Simulation summary

According to r2SCAN, the (202̄3) SmZnTl surface (P6₃/mmc, hexagonal) (Zn-terminated, with Sm beneath) has a work function of 3.65 eV.